WC run on MnAl (manganese aluminum) [Pm-3m], -0.75% uniaxial strain along [111] finished: mean density of states in a window of roughly ±0.2 eV centred on EF = 1.028 states/eV per atom, Fermi-surface average of vF = 2.669 10⁵ m/s, spin polarization near the Fermi level = -82.55 %, largest on-site spin moment = 1.816 μB, E_strain = 0.589 meV/atom, σ_uniaxial (tensile > 0) = -2.055 GPa; vs experiment: unstrained MnAl (τ, P4/mmm): ordered moment = 1.94 μB (for Mn)